According to PET-MAD, in a cluster expansion on structures that the potential relaxed and DFT didn't, KBa4Zn2Al3Bi [P-6m2] (pair: Al Zn) has an ordering energy from an MLIP-based cluster expansion of 11 meV/atom.
At the PET-OMATPES, in a cluster expansion on structures that the potential relaxed and DFT didn't level, Zn₂Cu₂NiCa [Amm2, orthorhombic] (pair: Cu Zn) shows an ordering energy from an MLIP-based cluster expansion of 14 meV/atom.